[DFT-PBEsol] Ti3Nb2Ru5 (space group P4/mmm), (110) surface, 8.7 Å film: work function = 4.5 eV
[DFT-HSE06] TiSn4S5Se5, P substituting for S (P(S)) (site 1 of 5) in a sheet, 1 in 10 (remark: doubtful): work function = 6.4 eV